First-principles data

Within r2SCAN molecular dynamics, the recoil ejection of Br from the surface of initially bare Si(100), with buckled dimers (p(2×2)), then modified (added Br: 13.5 per nm²) (kick along the outward normal to the Br atom, which has 1 Br-Si bond to the surface and is outermost, 1.18 nm² cell at 0 K, one trajectory after a recoil of 5.369 eV) is found to have an increase in potential energy at t = 15.6 fs of 0.84 eV, an increase in potential energy at t = 33.2 fs of 1.89 eV, an increase in potential energy at t = 50.58 fs of 2.73 eV, an increase in potential energy at t = 78.3 fs of 3.65 eV, an increase in potential energy at t = 110.1 fs of 4.10 eV and an increase in potential energy at t = 157.79 fs of 3.90 eV. The recoil ejection of Hf from the surface of reconstructed clean m-HfO$_{2}$(001) surface, subsequently with S substituted for O at 11.4 nm⁻² (kick along the outward normal to the Hf atom, which has 2 Hf-O and 5 Hf-S bonds to the surface and lies 1.36 Å below the highest atom, 1.06 nm² cell at 0 K, one trajectory after a recoil of 21.3 eV) was studied in r2SCAN molecular dynamics, where its increase in potential energy at t = 10.59 fs equals 1.41 eV, its increase in potential energy at t = 22.62 fs equals 3.47 eV, its increase in potential energy at t = 35.52 fs equals 4.67 eV, its increase in potential energy at t = 46.81 fs equals 5.96 eV, its increase in potential energy at t = 61.08 fs equals 7.21 eV and its increase in potential energy at t = 73.75 fs equals 7.98 eV.